First-principles data

When the (01-12) facet of delafossite CuFeO2 is calculated with r2SCAN+U, the surface energy is 0.77 J/m².

We ran r2SCAN+D4 on 3R-GaSe and found that its density is 5.01 g/cm³ and its energy above competing phases is -92 meV/atom. Experiment gives GaSe (hexagonal) a density of 5.03 g/cm³ (300 K).

When the (111) facet of Li2CuSb (F-43m) is calculated with DFT (r2SCAN), the surface energy is 0.56 J/m².

When petříčekite (CuSe2) is calculated with linear response in r2SCAN, the electron-phonon coupling λ is 0.45.

We ran DFT (r2SCAN) on LiSrSbS3 (P21/c) and found that its lattice thermal conductivity along a at 300 K by the Boltzmann equation in r2SCAN is 1.59 W/(m K), its lattice thermal conductivity along b at 300 K by the Boltzmann equation in r2SCAN is 1.27 W/(m K), its lattice thermal conductivity along c at 300 K by the Boltzmann equation in r2SCAN is 1.23 W/(m K), its free path beyond which half of the heat is carried at 300 K by the Boltzmann equation in r2SCAN is 17.4 nm, its mean lattice thermal conductivity with one isotope of each element at 300 K by the Boltzmann equation in r2SCAN is 1.37 W/(m K) and its share of the heat-carrying phonons' scattering that is by four-phonon collisions at 300 K by the Boltzmann equation in r2SCAN is 6.4 %.

When Rh2Sn3S3 (R-3) is calculated with Boltzmann equation in r2SCAN, the share of the lattice thermal conductivity that is tunnelling between modes at 300 K by the Boltzmann equation in r2SCAN is 2.00 %, the ratio of the best direction's lattice thermal conductivity to the worst's at 300 K by the Boltzmann equation in r2SCAN is 1.13, the lattice thermal conductivity in its worst direction at 300 K by the Boltzmann equation in r2SCAN is 8.40 W/(m K), the mean width of the phonons, as a share of their frequency, at 300 K by the Boltzmann equation in r2SCAN is 0.70 % and the mean lattice thermal conductivity at 300 K by the Boltzmann equation in r2SCAN is 8.77 W/(m K).

We ran r2SCAN+DMFT at 600 K with a fixed double counting on Fe2CrAl (F-43m) (double counting: fixed, bands: r2scan, kelvin: 600, wavelength: 5000) and found that its paramagnet's gap in DMFT's optics is 0.0 eV, its reflectance at 5000 nm by DMFT is 77 %, its absorption coefficient at 5000 nm by DMFT is 19.2 per μm, its weight of the conductivity under 0.5 eV by DMFT, as a share of the bands' is 61 %, its solar absorptance of a flat surface by DMFT is 36.8 % and its daylight transmittance of a metal's 10 nm film by DMFT is 20 %.

When GaV3O9 (C2/c) is calculated with r2SCAN+U, the density is 3.12 g/cm³.

When Cu5Si2 (Cmcm) is calculated with r2SCAN+rVV10, the density is 7.19 g/cm³, the energy above competing phases is 117 meV/atom, the cohesive energy is 4.29 eV/atom and the states at Fermi level is 0.32 per eV per atom.

When BiCuP2Se6 (R-3) is calculated with r2SCAN+rVV10, the energy of formation is -0.22 eV per atom.

When the (221) facet of cubic V3Si is calculated with DFT (r2SCAN), the surface energy is 2.63 J/m².

When CaTaN2 (R-3m) is calculated with DFT (r2SCAN), the net moment is 0.00 μB per atom.